DFT results

Task: estimate the HSE result for tetragonal Be₂CdTe₃ in I4/mmm, No. 139.
Answer: cell volume per atom 22.6 Å^3/atom